Q: What does r2SCAN give for B2 RhZn?
A: The mean Bader basin volume (Rh) is 16.2 Å³ and the mean Bader basin volume (Zn) is 10.4 Å³.

Task: estimate the r2SCAN result for C1 In1 Mg1 Sc2 in P4/mmm.
Answer: mean Bader basin volume (Sc) 11.9 Å³, mean Bader basin volume (Mg) 6.2 Å³, mean Bader basin volume (In) 41.0 Å³ and mean Bader basin volume (C) 20.7 Å³

Task: estimate the r2SCAN result for Ir4 La3 Zn7 in C2/m.
Answer: mean Bader basin volume (La) 20.7 Å³, mean Bader basin volume (Ir) 24.4 Å³ and mean Bader basin volume (Zn) 14.8 Å³

Task: estimate the r2SCAN result for Zr2FeGa8 in P4/mmm.
Answer: mean Bader basin volume (Zr) 14.8 Å³, mean Bader basin volume (Fe) 13.1 Å³ and mean Bader basin volume (Ga) 17.3 Å³

Task: estimate the r²SCAN+rVV10 result for C10H10AuClN2S2 in C2/c.
Answer: mean Bader basin volume (N) 13.2 Å³, mean Bader basin volume (H) 5.5 Å³, mean Bader basin volume (Au) 30.5 Å³, mean Bader basin volume (C) 10.3 Å³, mean Bader basin volume (S) 27.9 Å³ and mean Bader basin volume (Cl) 36.4 Å³

Q: What does r2SCAN give for Ga1 Sn1 Zr1 in Cmcm?
A: The mean Bader basin volume (Zr) is 16.2 Å³, the mean Bader basin volume (Ga) is 21.3 Å³ and the mean Bader basin volume (Sn) is 24.4 Å³.

Q: What does r2SCAN give for Ca2GeSi in Amm2?
A: The mean Bader basin volume (Ca) is 15.1 Å³, the mean Bader basin volume (Ge) is 33.6 Å³ and the mean Bader basin volume (Si) is 32.8 Å³.

Q: What does r2SCAN give for Ba1 Pd1 Si1 Sn2 in I4mm?
A: The mean Bader basin volume (Ba) is 25.9 Å³, the mean Bader basin volume (Pd) is 23.6 Å³, the mean Bader basin volume (Sn) is 25.1 Å³ and the mean Bader basin volume (Si) is 23.0 Å³.

Task: estimate the r²SCAN+U result for F5 Fe4 O3 in Cm.
Answer: mean Bader basin volume (Fe) 8.1 Å³, mean Bader basin volume (O) 13.5 Å³ and mean Bader basin volume (F) 12.4 Å³

Task: estimate the r2SCAN result for Fe1 Ni1 Pt1 in C2.
Answer: mean Bader basin volume (Fe) 10.1 Å³, mean Bader basin volume (Ni) 10.9 Å³ and mean Bader basin volume (Pt) 17.4 Å³

Q: What does r²SCAN+rVV10 give for Ag1 Ga1 Se1 Te1 in Cc?
A: The mean Bader basin volume (Ag) is 24.1 Å³, the mean Bader basin volume (Ga) is 16.3 Å³, the mean Bader basin volume (Te) is 37.8 Å³ and the mean Bader basin volume (Se) is 30.7 Å³.

Task: estimate the r²SCAN+U result for O10 Pb2 Se3 V1 in P21/c.
Answer: mean Bader basin volume (Pb) 22.0 Å³, mean Bader basin volume (V) 7.3 Å³, mean Bader basin volume (Se) 14.5 Å³ and mean Bader basin volume (O) 14.3 Å³

Q: What does r2SCAN give for Cu1 Si1 Y1 in P63/mmc?
A: The mean Bader basin volume (Y) is 15.3 Å³, the mean Bader basin volume (Cu) is 17.3 Å³ and the mean Bader basin volume (Si) is 23.2 Å³.

Task: estimate the r²SCAN+U result for CaVSi2O6 in C2/c.
Answer: mean Bader basin volume (Ca) 11.7 Å³, mean Bader basin volume (V) 9.8 Å³, mean Bader basin volume (Si) 2.8 Å³ and mean Bader basin volume (O) 14.3 Å³

Q: What does r²SCAN+rVV10 give for I4 S1 Tl6 in P4/mnc?
A: The mean Bader basin volume (Tl) is 32.6 Å³, the mean Bader basin volume (S) is 27.1 Å³ and the mean Bader basin volume (I) is 44.5 Å³.

Task: estimate the r2SCAN result for B1 Ni5 Sn1 in P4/mmm.
Answer: mean Bader basin volume (Ni) 11.2 Å³, mean Bader basin volume (Sn) 14.3 Å³ and mean Bader basin volume (B) 8.0 Å³

Q: What does r²SCAN+rVV10 give for Cu1 In1 S1 Te1 in Cc?
A: The mean Bader basin volume (Cu) is 15.5 Å³, the mean Bader basin volume (In) is 21.4 Å³, the mean Bader basin volume (Te) is 37.0 Å³ and the mean Bader basin volume (S) is 26.1 Å³.

Q: What does r2SCAN give for Y3Ge in P42/n?
A: The mean Bader basin volume (Y) is 24.5 Å³ and the mean Bader basin volume (Ge) is 37.3 Å³.

Q: What does r2SCAN give for χ-phase Mo5Re24?
A: The mean Bader basin volume (Mo) is 13.9 Å³ and the mean Bader basin volume (Re) is 15.4 Å³.

Q: What does r2SCAN give for Hf3 P2 Ru3 Si1 in P-62m?
A: The mean Bader basin volume (Hf) is 12.6 Å³, the mean Bader basin volume (Ru) is 17.1 Å³, the mean Bader basin volume (Si) is 12.3 Å³ and the mean Bader basin volume (P) is 17.1 Å³.

Task: estimate the r2SCAN result for Ga3 Tb1 in P63/mmc.
Answer: mean Bader basin volume (Tb) 17.8 Å³ and mean Bader basin volume (Ga) 19.6 Å³

Task: estimate the r²SCAN+rVV10 result for Ba3Pd2Bi4 in C2/m.
Answer: mean Bader basin volume (Ba) 28.8 Å³, mean Bader basin volume (Pd) 22.5 Å³ and mean Bader basin volume (Bi) 38.1 Å³

Q: What does r2SCAN give for CuAuIn in Imma?
A: The mean Bader basin volume (Cu) is 13.0 Å³, the mean Bader basin volume (Au) is 20.3 Å³ and the mean Bader basin volume (In) is 18.8 Å³.

Task: estimate the r²SCAN+rVV10 result for Na2CeSnBr8 in P2/m.
Answer: mean Bader basin volume (Na) 9.5 Å³, mean Bader basin volume (Ce) 20.3 Å³, mean Bader basin volume (Sn) 20.2 Å³ and mean Bader basin volume (Br) 40.6 Å³

Task: estimate the r²SCAN+rVV10 result for BaPbHgCl6 in P-31c.
Answer: mean Bader basin volume (Ba) 28.4 Å³, mean Bader basin volume (Pb) 24.2 Å³, mean Bader basin volume (Hg) 19.6 Å³ and mean Bader basin volume (Cl) 34.7 Å³

Q: What does r2SCAN give for HfCo6Zn5 in Cmmm?
A: The mean Bader basin volume (Hf) is 12.6 Å³, the mean Bader basin volume (Co) is 13.0 Å³ and the mean Bader basin volume (Zn) is 12.1 Å³.

Q: What does r2SCAN give for Ga2 Mg2 Zn3 in C2/m?
A: The mean Bader basin volume (Mg) is 6.9 Å³, the mean Bader basin volume (Zn) is 18.8 Å³ and the mean Bader basin volume (Ga) is 25.9 Å³.

Task: estimate the r2SCAN result for ScZrAl2 in Amm2.
Answer: mean Bader basin volume (Sc) 12.8 Å³, mean Bader basin volume (Zr) 19.4 Å³ and mean Bader basin volume (Al) 23.5 Å³

Q: What does r²SCAN+rVV10 give for C12H16Cl2N2Si in P-1?
A: The mean Bader basin volume (N) is 12.3 Å³, the mean Bader basin volume (H) is 6.6 Å³, the mean Bader basin volume (Si) is 4.0 Å³, the mean Bader basin volume (C) is 10.2 Å³ and the mean Bader basin volume (Cl) is 32.6 Å³.

Q: What does r²SCAN+U+rVV10 give for TlFe2PdBr8 in Cm?
A: The mean Bader basin volume (Tl) is 34.1 Å³, the mean Bader basin volume (Fe) is 13.6 Å³, the mean Bader basin volume (Pd) is 16.4 Å³ and the mean Bader basin volume (Br) is 34.9 Å³.

Q: What does r²SCAN+rVV10 give for Br1 O2 S1 Tl1 in Pmmn?
A: The mean Bader basin volume (Tl) is 29.8 Å³, the mean Bader basin volume (S) is 12.5 Å³, the mean Bader basin volume (Br) is 33.0 Å³ and the mean Bader basin volume (O) is 18.2 Å³.

Q: What does r²SCAN+rVV10 give for Nb2 Se8 Ta1 W1 in Imm2?
A: The mean Bader basin volume (Ta) is 13.6 Å³, the mean Bader basin volume (Nb) is 13.7 Å³, the mean Bader basin volume (W) is 15.1 Å³ and the mean Bader basin volume (Se) is 25.7 Å³.